Relaxed structures from a DFT study of Ta on Ag's site at the 1/2⟨110⟩ edge dislocation in Ag (Fm-3m)

They can include metastable forms and reference structures, such as a clean host or a free molecule. Learned potentials proposed many of the starting structures, and made any amorphous part.

The defect in the dipole's cell (Ag743Ta), relaxed in PBEsol with the first 504 atoms held:
744
Lattice="44.7243 0 0 0.0742 28.0606 2.4825 0 0 9.93" pbc="T T T"
Ag 2.851 1.278 0.74
Ag 17.828 1.309 0.727
Ag 5.831 1.37 0.713
Ag 8.823 1.406 0.7
Ag 11.834 1.407 0.698
Ag 14.84 1.382 0.706
Ag 21.371 8.113 0.733
Ag 35.686 0.871 0.828
Ag 38.652 0.923 0.821
Ag 41.619 1.02 0.801
Ag 44.594 1.149 0.772
Ag 20.813 1.187 0.76
Ag 2.205 8.219 0.763
Ag 18.615 8.267 0.823
Ag 4.942 8.344 0.886
Ag 15.89 8.344 0.969
Ag 7.666 8.354 1.034
Ag 10.408 8.318 1.119
Ag 13.159 8.323 1.093
Ag 7.291 3.689 1.427
Ag 10.323 3.689 1.405
Ag 13.361 3.683 1.412
Ag 16.388 3.652 1.448
Ag 22.384 3.413 1.539
Ag 1.283 3.509 1.516
Ag 19.396 3.549 1.497
Ag 4.277 3.631 1.471
Ag 34.165 10.188 1.512
Ag 36.99 10.206 1.524
Ag 39.812 10.262 1.542
Ag 28.304 3.215 1.581
Ag 31.247 3.175 1.585
Ag 34.188 3.17 1.587
Ag 37.128 3.201 1.586
Ag 25.353 3.294 1.567
Ag 40.073 3.27 1.574
Ag 43.03 3.377 1.551
Ag 42.62 10.367 1.566
Ag 0.684 10.513 1.605
Ag 20.121 10.562 1.635
Ag 39.712 17.345 1.584
Ag 3.462 10.659 1.667
Ag 6.243 10.733 1.748
Ag 17.342 10.686 1.708
Ag 42.49 17.479 1.653
Ag 0.55 17.631 1.697
Ag 3.353 17.748 1.724
Ag 6.171 17.817 1.743
Ag 14.646 17.824 1.748
Ag 9.02 10.729 1.817
Ag 11.79 10.718 1.832
Ag 14.562 10.723 1.789
Ag 8.997 17.844 1.758
Ag 11.822 17.844 1.761
Ag 8.808 5.973 2.09
Ag 11.844 5.965 2.076
Ag 14.892 5.957 2.115
Ag 17.975 5.896 2.209
Ag 5.738 5.956 2.161
Ag 41.464 5.625 2.344
Ag 23.972 5.651 2.331
Ag 44.409 5.737 2.311
Ag 21.005 5.773 2.288
Ag 2.676 5.865 2.253
Ag 29.819 5.511 2.363
Ag 32.726 5.492 2.366
Ag 35.631 5.503 2.367
Ag 38.542 5.545 2.361
Ag 26.904 5.562 2.354
Ag 38.371 12.588 2.378
Ag 41.173 12.672 2.41
Ag 43.964 12.809 2.443
Ag 7.437 27.154 2.445
Ag 10.408 27.176 2.444
Ag 13.383 27.163 2.445
Ag 2.026 12.96 2.481
Ag 4.818 13.067 2.527
Ag 40.976 19.775 2.482
Ag 40.269 26.726 2.541
Ag 43.249 26.849 2.509
Ag 1.503 26.981 2.479
Ag 4.472 27.089 2.455
Ag 16.354 27.112 2.452
Ag 7.614 13.105 2.576
Ag 10.404 13.104 2.605
Ag 13.193 13.098 2.594
Ag 15.985 13.076 2.55
Ag 43.745 19.926 2.555
Ag 1.839 20.052 2.575
Ag 4.688 20.14 2.578
Ag 7.549 20.188 2.581
Ag 10.413 20.203 2.584
Ag 13.275 20.193 2.583
Ag 37.287 26.649 2.564
Ag 1.36 1.215 3.238
Ag 4.34 1.331 3.207
Ag 19.32 1.252 3.226
Ag 7.325 1.394 3.187
Ag 10.328 1.41 3.181
Ag 13.339 1.399 3.183
Ag 16.335 1.353 3.197
Ag 31.307 7.837 3.17
Ag 34.17 7.833 3.171
Ag 25.595 7.933 3.179
Ag 28.447 7.867 3.174
Ag 37.033 7.854 3.174
Ag 39.893 7.911 3.177
Ag 22.768 8.042 3.195
Ag 42.737 8.008 3.181
Ag 0.821 8.142 3.21
Ag 39.749 14.986 3.238
Ag 34.2 0.86 3.31
Ag 37.169 0.891 3.308
Ag 40.134 0.966 3.295
Ag 43.105 1.082 3.269
Ag 19.987 8.192 3.252
Ag 3.578 8.291 3.299
Ag 42.539 15.107 3.282
Ag 0.601 15.26 3.319
Ag 17.251 8.322 3.375
Ag 6.304 8.363 3.445
Ag 3.395 15.386 3.351
Ag 6.198 15.457 3.383
Ag 9.004 15.478 3.409
Ag 11.808 15.476 3.415
Ag 14.612 15.46 3.395
Ag 0.195 22.325 3.434
Ag 3.134 22.431 3.405
Ag 6.052 22.502 3.391
Ag 8.961 22.537 3.387
Ag 11.866 22.54 3.388
Ag 14.774 22.515 3.392
Ag 14.527 8.338 3.522
Ag 41.941 22.197 3.485
Ag 9.034 8.334 3.572
Ag 11.785 8.315 3.603
Ag 38.895 22.092 3.571
Ag 5.781 3.67 3.93
Ag 8.806 3.692 3.894
Ag 11.843 3.686 3.887
Ag 14.876 3.675 3.91
Ag 23.871 3.349 4.037
Ag 41.549 3.32 4.047
Ag 44.516 3.442 4.017
Ag 20.892 3.481 4.002
Ag 2.778 3.575 3.977
Ag 17.894 3.609 3.955
Ag 35.578 10.193 3.999
Ag 38.402 10.228 4.015
Ag 41.218 10.309 4.035
Ag 26.83 3.249 4.058
Ag 29.776 3.19 4.066
Ag 32.718 3.168 4.068
Ag 35.658 3.181 4.069
Ag 38.599 3.23 4.064
Ag 44.016 10.436 4.065
Ag 2.073 10.59 4.115
Ag 41.101 17.405 4.104
Ag 18.733 10.634 4.151
Ag 4.852 10.708 4.189
Ag 15.952 10.715 4.233
Ag 43.88 17.557 4.16
Ag 1.949 17.695 4.195
Ag 4.76 17.789 4.216
Ag 7.584 17.835 4.234
Ag 10.41 17.846 4.244
Ag 13.234 17.837 4.239
Ag 43.327 24.556 4.23
Ag 1.575 24.684 4.197
Ag 4.529 24.784 4.176
Ag 7.472 24.844 4.168
Ag 16.298 24.805 4.175
Ag 10.412 24.866 4.168
Ag 13.353 24.854 4.169
Ag 7.633 10.738 4.27
Ag 10.406 10.721 4.314
Ag 13.175 10.72 4.3
Ag 40.337 24.427 4.273
Ag 16.433 5.937 4.64
Ag 7.278 5.972 4.6
Ag 10.327 5.968 4.559
Ag 13.363 5.963 4.571
Ag 19.499 5.839 4.736
Ag 4.199 5.92 4.693
Ag 28.363 5.532 4.842
Ag 31.273 5.498 4.847
Ag 34.178 5.494 4.849
Ag 37.086 5.52 4.848
Ag 25.441 5.602 4.827
Ag 40.001 5.581 4.837
Ag 22.495 5.708 4.795
Ag 42.932 5.678 4.812
Ag 1.173 5.801 4.769
Ag 36.968 12.568 4.845
Ag 39.773 12.623 4.877
Ag 42.57 12.736 4.909
Ag 0.633 12.886 4.944
Ag 39.609 19.711 4.902
Ag 2.988 27.04 4.948
Ag 5.954 27.127 4.931
Ag 14.869 27.143 4.93
Ag 17.839 27.069 4.942
Ag 8.922 27.17 4.926
Ag 11.896 27.174 4.927
Ag 3.421 13.022 4.986
Ag 17.383 13.045 5.007
Ag 6.216 13.094 5.035
Ag 42.354 19.851 5.01
Ag 38.779 26.68 5.037
Ag 41.759 26.784 5.008
Ag 44.739 26.916 4.976
Ag 9.01 13.107 5.078
Ag 11.798 13.101 5.087
Ag 14.588 13.092 5.058
Ag 0.425 19.994 5.052
Ag 3.261 20.101 5.06
Ag 6.118 20.168 5.062
Ag 8.981 20.199 5.065
Ag 11.844 20.201 5.067
Ag 14.705 20.178 5.064
Ag 44.594 1.149 5.736
Ag 20.813 1.187 5.725
Ag 2.851 1.278 5.705
Ag 17.828 1.309 5.692
Ag 5.831 1.37 5.678
Ag 8.823 1.406 5.665
Ag 11.834 1.407 5.663
Ag 14.84 1.382 5.671
Ag 29.877 7.848 5.654
Ag 32.739 7.832 5.652
Ag 35.602 7.84 5.655
Ag 27.019 7.895 5.659
Ag 38.464 7.878 5.658
Ag 24.177 7.982 5.667
Ag 41.318 7.954 5.66
Ag 21.371 8.113 5.698
Ag 44.147 8.07 5.673
Ag 2.206 8.219 5.728
Ag 38.352 14.95 5.695
Ag 41.145 15.039 5.744
Ag 35.686 0.87 5.793
Ag 38.651 0.923 5.786
Ag 41.619 1.02 5.766
Ag 18.615 8.267 5.788
Ag 43.932 15.184 5.784
Ag 1.997 15.329 5.818
Ag 4.796 15.429 5.849
Ag 4.942 8.344 5.851
Ag 15.89 8.344 5.934
Ag 16.013 15.44 5.86
Ag 7.601 15.472 5.88
Ag 10.407 15.479 5.898
Ag 13.21 15.471 5.89
Ag 43.437 22.262 5.939
Ag 1.668 22.382 5.9
Ag 4.594 22.471 5.879
Ag 7.507 22.523 5.871
Ag 10.414 22.542 5.87
Ag 13.32 22.531 5.872
Ag 7.666 8.354 5.999
Ag 40.428 22.137 6.005
Ag 10.408 8.318 6.084
Ag 13.159 8.323 6.058
Ag 4.277 3.631 6.436
Ag 7.291 3.689 6.392
Ag 10.324 3.689 6.37
Ag 13.361 3.683 6.378
Ag 16.388 3.652 6.413
Ag 28.304 3.215 6.546
Ag 25.353 3.294 6.532
Ag 40.073 3.27 6.54
Ag 22.384 3.413 6.504
Ag 43.03 3.377 6.516
Ag 1.283 3.509 6.481
Ag 19.396 3.549 6.462
Ag 34.165 10.188 6.477
Ag 36.99 10.206 6.489
Ag 39.812 10.262 6.507
Ag 42.62 10.367 6.531
Ag 39.712 17.345 6.549
Ag 31.247 3.175 6.55
Ag 34.188 3.17 6.552
Ag 37.128 3.201 6.55
Ag 0.684 10.512 6.57
Ag 20.121 10.562 6.6
Ag 3.462 10.659 6.632
Ag 42.49 17.479 6.618
Ag 8.942 24.859 6.65
Ag 6.243 10.733 6.713
Ag 17.343 10.687 6.673
Ag 0.55 17.631 6.662
Ag 3.353 17.748 6.689
Ag 6.171 17.817 6.708
Ag 8.997 17.844 6.723
Ag 11.822 17.844 6.725
Ag 14.646 17.824 6.713
Ag 41.834 24.489 6.733
Ag 0.092 24.622 6.695
Ag 3.054 24.738 6.667
Ag 6.001 24.819 6.653
Ag 14.825 24.834 6.654
Ag 11.883 24.864 6.651
Ag 9.02 10.73 6.781
Ag 11.79 10.718 6.797
Ag 14.563 10.723 6.754
Ag 38.835 24.379 6.779
Ag 11.843 5.965 7.041
Ag 5.738 5.956 7.126
Ag 8.807 5.973 7.055
Ag 14.893 5.957 7.08
Ag 2.676 5.865 7.218
Ag 17.974 5.896 7.174
Ag 29.819 5.511 7.328
Ag 32.726 5.492 7.331
Ag 35.631 5.503 7.332
Ag 38.542 5.546 7.326
Ag 26.904 5.562 7.319
Ag 41.464 5.625 7.309
Ag 23.972 5.651 7.296
Ag 44.409 5.737 7.276
Ag 21.005 5.773 7.252
Ag 38.371 12.589 7.343
Ag 41.173 12.673 7.375
Ag 43.964 12.809 7.408
Ag 2.026 12.96 7.446
Ag 40.976 19.775 7.447
Ag 1.503 26.981 7.444
Ag 4.472 27.089 7.42
Ag 16.354 27.112 7.416
Ag 7.437 27.154 7.41
Ag 10.408 27.176 7.409
Ag 13.383 27.163 7.411
Ag 4.818 13.067 7.492
Ag 7.614 13.105 7.541
Ag 15.985 13.076 7.515
Ag 43.745 19.926 7.52
Ag 1.839 20.052 7.54
Ag 4.688 20.14 7.543
Ag 7.549 20.188 7.546
Ag 10.413 20.203 7.549
Ag 13.275 20.193 7.548
Ag 37.287 26.649 7.529
Ag 40.269 26.726 7.506
Ag 43.249 26.849 7.474
Ag 10.404 13.104 7.57
Ag 13.192 13.098 7.559
Ag 10.327 1.41 8.146
Ag 13.339 1.398 8.148
Ag 31.307 7.837 8.135
Ag 34.17 7.833 8.136
Ag 25.595 7.933 8.144
Ag 28.447 7.867 8.139
Ag 37.033 7.854 8.139
Ag 39.893 7.911 8.141
Ag 42.737 8.008 8.146
Ag 43.105 1.082 8.234
Ag 1.36 1.215 8.203
Ag 4.34 1.331 8.172
Ag 19.32 1.252 8.191
Ag 7.325 1.394 8.152
Ag 16.335 1.353 8.162
Ag 22.768 8.043 8.16
Ag 0.821 8.142 8.175
Ag 19.987 8.192 8.217
Ag 39.749 14.986 8.203
Ag 42.539 15.107 8.247
Ag 34.2 0.86 8.275
Ag 37.169 0.891 8.273
Ag 40.134 0.966 8.26
Ag 3.578 8.291 8.264
Ag 17.251 8.322 8.34
Ag 0.601 15.26 8.284
Ag 3.395 15.386 8.316
Ag 6.198 15.457 8.348
Ag 6.304 8.363 8.41
Ag 9.004 15.478 8.374
Ag 11.808 15.476 8.38
Ag 14.612 15.46 8.36
Ag 41.941 22.198 8.45
Ag 0.196 22.325 8.399
Ag 3.134 22.43 8.37
Ag 6.052 22.502 8.356
Ag 8.961 22.537 8.352
Ag 11.866 22.54 8.353
Ag 14.774 22.515 8.357
Ag 9.034 8.333 8.537
Ag 14.527 8.338 8.487
Ag 38.895 22.092 8.536
Ag 11.785 8.315 8.568
Ag 2.778 3.575 8.942
Ag 17.894 3.609 8.92
Ag 5.782 3.67 8.895
Ag 8.805 3.692 8.86
Ag 11.843 3.686 8.852
Ag 14.877 3.675 8.874
Ag 26.83 3.249 9.023
Ag 29.776 3.19 9.031
Ag 32.718 3.168 9.033
Ag 35.658 3.181 9.034
Ag 38.599 3.23 9.029
Ag 23.871 3.349 9.002
Ag 41.55 3.319 9.012
Ag 44.516 3.442 8.982
Ag 20.893 3.481 8.967
Ag 35.578 10.193 8.964
Ag 38.402 10.228 8.98
Ag 41.218 10.309 9
Ag 44.016 10.436 9.03
Ag 2.073 10.59 9.08
Ag 18.732 10.634 9.116
Ag 41.101 17.405 9.068
Ag 43.88 17.557 9.124
Ag 4.529 24.783 9.141
Ag 7.472 24.844 9.133
Ag 16.298 24.805 9.14
Ag 10.413 24.866 9.133
Ag 13.353 24.854 9.134
Ag 4.852 10.708 9.154
Ag 7.633 10.737 9.235
Ag 15.952 10.715 9.198
Ag 1.949 17.695 9.159
Ag 4.761 17.789 9.18
Ag 7.584 17.835 9.198
Ag 10.41 17.847 9.208
Ag 13.234 17.837 9.203
Ag 40.337 24.427 9.238
Ag 43.327 24.556 9.195
Ag 1.575 24.684 9.162
Ag 10.405 10.721 9.279
Ag 13.175 10.721 9.265
Ag 10.328 5.968 9.524
Ag 13.363 5.963 9.535
Ag 16.434 5.937 9.606
Ag 7.278 5.973 9.566
Ag 1.173 5.801 9.734
Ag 19.5 5.839 9.701
Ag 4.199 5.92 9.658
Ag 28.363 5.532 9.807
Ag 31.273 5.498 9.812
Ag 34.178 5.494 9.814
Ag 37.086 5.52 9.813
Ag 25.441 5.602 9.792
Ag 40.001 5.581 9.802
Ag 22.495 5.708 9.76
Ag 42.932 5.678 9.777
Ag 36.968 12.568 9.81
Ag 39.773 12.623 9.842
Ag 42.57 12.736 9.874
Ag 0.633 12.886 9.909
Ag 39.609 19.711 9.866
Ag 44.739 26.916 9.94
Ag 2.988 27.04 9.912
Ag 5.954 27.127 9.895
Ag 14.869 27.143 9.894
Ag 17.839 27.069 9.906
Ag 8.921 27.17 9.89
Ag 11.896 27.174 9.892
Ag 3.421 13.022 9.951
Ag 17.383 13.045 9.972
Ag 6.216 13.094 10
Ag 9.01 13.106 10.043
Ag 14.588 13.092 10.023
Ag 42.354 19.851 9.974
Ag 0.425 19.994 10.016
Ag 3.261 20.101 10.024
Ag 6.118 20.168 10.026
Ag 8.981 20.199 10.029
Ag 11.844 20.201 10.031
Ag 14.705 20.178 10.028
Ag 38.779 26.68 10.001
Ag 41.759 26.784 9.972
Ag 11.798 13.101 10.052
Ag 29.877 7.848 10.619
Ag 32.739 7.832 10.617
Ag 35.602 7.84 10.62
Ag 27.019 7.895 10.624
Ag 38.464 7.878 10.623
Ag 24.177 7.982 10.632
Ag 41.318 7.954 10.625
Ag 44.147 8.07 10.638
Ag 38.352 14.95 10.66
Ag 41.145 15.039 10.708
Ag 43.932 15.184 10.748
Ag 1.997 15.329 10.782
Ag 4.796 15.429 10.813
Ag 16.014 15.439 10.824
Ag 7.601 15.472 10.844
Ag 4.595 22.471 10.843
Ag 7.507 22.523 10.835
Ag 10.414 22.542 10.834
Ag 13.32 22.531 10.836
Ag 10.406 15.479 10.862
Ag 13.21 15.471 10.854
Ag 43.437 22.262 10.903
Ag 1.668 22.382 10.864
Ag 40.428 22.137 10.969
Ag 3.054 24.739 11.631
Ag 6.002 24.819 11.617
Ag 14.825 24.834 11.618
Ag 8.943 24.859 11.614
Ag 11.883 24.864 11.615
Ag 38.835 24.379 11.743
Ag 41.834 24.489 11.697
Ag 0.092 24.622 11.659
Ag 26.768 0.944 0.816
Ag 29.738 0.881 0.826
Ag 32.713 0.858 0.827
Ag 23.795 1.052 0.793
Ag 28.517 10.222 1.528
Ag 31.339 10.193 1.514
Ag 25.703 10.29 1.552
Ag 22.904 10.406 1.586
Ag 25.839 17.394 1.584
Ag 23.054 17.51 1.65
Ag 20.27 17.664 1.696
Ag 17.465 17.768 1.725
Ag 30.046 19.693 2.209
Ag 32.799 19.715 2.153
Ag 35.534 19.692 2.207
Ag 32.762 12.554 2.338
Ag 35.566 12.557 2.349
Ag 38.254 19.674 2.345
Ag 27.155 12.613 2.385
Ag 29.957 12.57 2.352
Ag 24.358 12.71 2.42
Ta 27.317 19.721 2.358
Ag 21.567 12.851 2.458
Ag 18.779 12.995 2.499
Ag 24.567 19.804 2.479
Ag 21.784 19.958 2.549
Ag 25.289 26.755 2.535
Ag 22.305 26.884 2.502
Ag 19.326 27.015 2.47
Ag 18.974 20.08 2.573
Ag 16.13 20.155 2.579
Ag 31.276 26.628 2.574
Ag 34.288 26.623 2.572
Ag 28.277 26.67 2.561
Ag 31.374 14.931 3.152
Ag 34.163 14.926 3.154
Ag 36.954 14.931 3.187
Ag 25.788 15.019 3.242
Ag 28.581 14.952 3.191
Ag 28.254 0.91 3.302
Ag 31.226 0.865 3.309
Ag 25.284 0.994 3.288
Ag 22.301 1.121 3.262
Ag 22.998 15.143 3.285
Ag 20.21 15.296 3.325
Ag 17.415 15.406 3.358
Ag 20.631 22.358 3.428
Ag 17.694 22.456 3.404
Ag 23.608 22.232 3.483
Ag 26.651 22.126 3.578
Ag 29.693 22.06 3.63
Ag 32.77 22.066 3.678
Ag 35.817 22.061 3.657
Ag 32.775 17.313 3.921
Ag 27.108 10.25 4.022
Ag 29.927 10.205 4.002
Ag 32.753 10.187 3.993
Ag 24.302 10.343 4.049
Ag 27.224 17.348 4.014
Ag 30.007 17.305 3.953
Ag 35.547 17.298 3.951
Ag 38.324 17.308 4.025
Ag 21.51 10.481 4.09
Ag 24.438 17.436 4.106
Ag 21.662 17.594 4.159
Ag 18.866 17.723 4.194
Ag 16.055 17.801 4.22
Ag 22.227 24.589 4.223
Ag 19.254 24.715 4.192
Ag 31.246 24.336 4.34
Ag 34.297 24.342 4.346
Ag 28.229 24.377 4.319
Ag 37.328 24.351 4.319
Ag 25.209 24.471 4.275
Ag 31.406 19.714 4.646
Ag 34.153 19.709 4.651
Ag 31.36 12.558 4.824
Ag 34.163 12.555 4.824
Ag 28.673 19.688 4.766
Ag 36.887 19.673 4.751
Ag 28.555 12.586 4.85
Ag 25.755 12.654 4.885
Ag 22.961 12.774 4.921
Ag 25.951 19.749 4.89
Ag 20.175 12.93 4.96
Ag 23.192 19.885 4.996
Ag 26.782 26.704 5.032
Ag 23.791 26.825 5.005
Ag 20.815 26.951 4.968
Ag 20.399 20.026 5.052
Ag 17.562 20.123 5.058
Ag 29.776 26.642 5.051
Ag 32.78 26.621 5.054
Ag 35.79 26.631 5.052
Ag 32.766 14.932 5.63
Ag 35.557 14.927 5.649
Ag 29.979 14.937 5.651
Ag 27.184 14.974 5.699
Ag 24.393 15.072 5.747
Ag 26.768 0.945 5.783
Ag 29.738 0.882 5.791
Ag 32.713 0.859 5.792
Ag 23.794 1.054 5.759
Ag 21.607 15.225 5.787
Ag 18.814 15.359 5.823
Ag 22.111 22.296 5.934
Ag 19.158 22.411 5.897
Ag 16.231 22.489 5.878
Ag 25.123 22.171 6.007
Ag 28.201 22.088 6.106
Ag 37.353 22.066 6.102
Ag 31.249 22.068 6.152
Ag 34.289 22.063 6.155
Ag 31.388 17.314 6.414
Ag 34.158 17.309 6.41
Ag 28.517 10.221 6.492
Ag 31.34 10.192 6.479
Ag 25.703 10.289 6.516
Ag 28.613 17.313 6.465
Ag 36.932 17.296 6.467
Ag 25.833 17.377 6.543
Ag 22.903 10.405 6.55
Ag 23.054 17.515 6.618
Ag 20.267 17.664 6.66
Ag 17.463 17.768 6.691
Ag 23.718 24.52 6.729
Ag 20.735 24.656 6.69
Ag 17.773 24.765 6.664
Ag 32.776 24.345 6.831
Ag 35.813 24.341 6.818
Ag 26.72 24.404 6.776
Ag 29.742 24.355 6.817
Ag 32.773 19.719 7.116
Ag 30.037 19.697 7.187
Ag 35.523 19.691 7.17
Ag 29.957 12.567 7.317
Ag 32.76 12.557 7.303
Ag 35.566 12.557 7.314
Ag 27.303 19.696 7.315
Ag 38.247 19.675 7.31
Ag 27.155 12.606 7.351
Ag 24.357 12.705 7.385
Ag 21.568 12.854 7.422
Ag 24.565 19.804 7.436
Ag 19.326 27.015 7.436
Ag 18.78 12.995 7.465
Ag 21.804 19.961 7.516
Ag 18.983 20.08 7.537
Ag 16.135 20.155 7.544
Ag 31.275 26.631 7.537
Ag 34.287 26.624 7.537
Ag 28.275 26.674 7.521
Ag 25.289 26.758 7.5
Ag 22.307 26.883 7.468
Ag 31.373 14.934 8.12
Ag 34.162 14.927 8.116
Ag 22.304 1.118 8.226
Ag 28.582 14.949 8.154
Ag 36.954 14.932 8.153
Ag 25.788 15.013 8.204
Ag 28.252 0.908 8.269
Ag 31.224 0.863 8.275
Ag 25.283 0.993 8.253
Ag 22.998 15.143 8.252
Ag 20.211 15.297 8.287
Ag 17.415 15.406 8.325
Ag 23.614 22.228 8.45
Ag 20.632 22.358 8.397
Ag 17.692 22.455 8.367
Ag 26.649 22.116 8.529
Ag 29.73 22.073 8.62
Ag 32.774 22.068 8.644
Ag 35.816 22.06 8.619
Ag 30.001 17.31 8.916
Ag 32.776 17.312 8.886
Ag 35.544 17.299 8.915
Ag 27.108 10.247 8.988
Ag 29.927 10.203 8.967
Ag 32.753 10.186 8.956
Ag 24.302 10.341 9.015
Ag 27.223 17.327 8.984
Ag 38.322 17.309 8.99
Ag 21.509 10.481 9.053
Ag 24.441 17.432 9.065
Ag 21.662 17.593 9.123
Ag 18.867 17.722 9.16
Ag 16.055 17.801 9.185
Ag 25.217 24.457 9.235
Ag 22.227 24.587 9.189
Ag 19.252 24.715 9.158
Ag 31.258 24.349 9.31
Ag 34.296 24.343 9.312
Ag 28.229 24.38 9.27
Ag 37.328 24.351 9.282
Ag 31.403 19.711 9.625
Ag 34.151 19.71 9.608
Ag 28.656 19.691 9.738
Ag 36.885 19.673 9.717
Ag 28.555 12.586 9.814
Ag 31.361 12.553 9.789
Ag 34.163 12.555 9.788
Ag 25.755 12.654 9.85
Ag 22.959 12.77 9.885
Ag 20.175 12.93 9.924
Ag 25.937 19.73 9.867
Ag 20.816 26.951 9.932
Ag 23.19 19.883 9.975
Ag 20.398 20.025 10.009
Ag 17.562 20.122 10.024
Ag 29.772 26.644 10.014
Ag 32.783 26.625 10.021
Ag 35.79 26.631 10.017
Ag 26.781 26.703 9.997
Ag 23.798 26.818 9.966
Ag 29.979 14.933 10.614
Ag 32.768 14.929 10.595
Ag 35.556 14.927 10.613
Ag 27.184 14.975 10.664
Ag 24.392 15.07 10.712
Ag 21.606 15.221 10.753
Ag 18.815 15.36 10.788
Ag 16.23 22.489 10.844
Ag 22.118 22.296 10.901
Ag 19.155 22.41 10.861
Ag 25.153 22.159 10.983
Ag 28.171 22.088 11.051
Ag 31.26 22.07 11.118
Ag 34.293 22.063 11.123
Ag 37.351 22.066 11.066
Ag 28.611 17.325 11.432
Ag 31.389 17.308 11.374
Ag 34.158 17.307 11.377
Ag 36.931 17.296 11.431
Ag 17.773 24.765 11.629
Ag 26.724 24.411 11.744
Ag 23.722 24.519 11.689
Ag 20.737 24.656 11.652
Ag 32.776 24.344 11.798
Ag 35.815 24.341 11.784
Ag 29.739 24.355 11.774
